F–Sb pair (neutral atoms, isolated), lowest electronic state found by scalar-relativistic r²SCAN => HOMO energy at 1.1 Å -4.49 eV, HOMO energy at 1.2 Å -4.48 eV, HOMO energy at 1.3 Å -4.57 eV, HOMO energy at 1.4 Å -4.71 eV, HOMO energy at 1.5 Å -4.88 eV, HOMO energy at 1.6 Å -5.07 eV
an isolated pair of neutral Y and Xe atoms, lowest electronic state found by scalar-relativistic r²SCAN => HOMO energy at 3.75 Å -3.09 eV
Mn–Tl pair (neutral atoms, isolated), lowest electronic state found by scalar-relativistic r²SCAN => HOMO energy at 0.7 Å -4.78 eV, HOMO energy at 0.8 Å -4.79 eV, HOMO energy at 0.9 Å -4.82 eV, HOMO energy at 1 Å -4.83 eV, HOMO energy at 1.1 Å -4.75 eV, HOMO energy at 1.2 Å -5.33 eV
Ti–Ba pair (neutral atoms, isolated), lowest electronic state found by scalar-relativistic r²SCAN => HOMO energy at 1.3 Å -2.87 eV, HOMO energy at 1.4 Å -3.12 eV, HOMO energy at 1.5 Å -2.78 eV, HOMO energy at 1.6 Å -2.51 eV, HOMO energy at 1.8 Å -2.29 eV, HOMO energy at 2 Å -2.81 eV
V–Tl pair (neutral atoms, isolated), lowest electronic state found by scalar-relativistic r²SCAN => HOMO energy at 2.2 Å -3.41 eV, HOMO energy at 2.4 Å -3.30 eV
an isolated pair of neutral La and Au atoms, lowest electronic state found by scalar-relativistic r²SCAN => HOMO energy at 0.4 Å -4.76 eV, HOMO energy at 0.45 Å -4.67 eV, HOMO energy at 0.5 Å -4.28 eV, HOMO energy at 0.6 Å -4.50 eV, HOMO energy at 0.7 Å -2.49 eV, HOMO energy at 0.8 Å -2.94 eV
B–Lu pair (neutral atoms, isolated), lowest electronic state found by scalar-relativistic r²SCAN => HOMO energy at 1.6 Å -3.31 eV, HOMO energy at 1.8 Å -3.89 eV, HOMO energy at 2 Å -4.30 eV
Mo–Sn pair (neutral atoms, isolated), lowest electronic state found by scalar-relativistic r²SCAN => HOMO energy at 0.8 Å -4.57 eV, HOMO energy at 0.9 Å -4.63 eV, HOMO energy at 1 Å -4.65 eV, HOMO energy at 1.1 Å -4.73 eV, HOMO energy at 1.2 Å -4.44 eV, HOMO energy at 1.3 Å -3.68 eV
Mn–Mo pair (neutral atoms, isolated), lowest electronic state found by scalar-relativistic r²SCAN => HOMO energy at 0.6 Å -2.75 eV, HOMO energy at 0.7 Å -3.05 eV, HOMO energy at 0.8 Å -3.03 eV, HOMO energy at 0.9 Å -3.18 eV, HOMO energy at 1 Å -3.31 eV, HOMO energy at 1.1 Å -3.36 eV
Mg–Zn pair (neutral atoms, isolated), lowest electronic state found by scalar-relativistic r²SCAN => HOMO energy at 3 Å -4.45 eV
N–Tc pair (neutral atoms, isolated), lowest electronic state found by scalar-relativistic r²SCAN => HOMO energy at 1 Å -3.64 eV, HOMO energy at 1.1 Å -3.91 eV, HOMO energy at 1.2 Å -4.20 eV, HOMO energy at 1.3 Å -4.46 eV, HOMO energy at 1.4 Å -4.54 eV
Se–Cs pair (neutral atoms, isolated), lowest electronic state found by scalar-relativistic r²SCAN => HOMO energy at 0.7 Å -3.77 eV, HOMO energy at 0.8 Å -2.96 eV, HOMO energy at 0.9 Å -2.66 eV, HOMO energy at 1 Å -2.35 eV, HOMO energy at 1.1 Å -2.01 eV, HOMO energy at 1.2 Å -1.71 eV